Simulation summary

ZnO in P63mc, wurtzite structure, under a constant hydrostatic pressure of 8 GPa, in shear on (0001) along [1-100], other stresses relaxed, stress and strain counted from the hydrostatic state / r²SCAN / length of the most stretched Zn–O bond at 0% shear strain 1.942 Å / length of the most stretched Zn–O bond at 1.4% shear strain 1.942 Å / length of the most stretched Zn–O bond at 3.5% shear strain 1.944 Å / length of the most stretched Zn–O bond at 7% shear strain 1.947 Å / length of the most stretched Zn–O bond at 10.5% shear strain 1.951 Å / length of the most stretched Zn–O bond at 14% shear strain 1.957 Å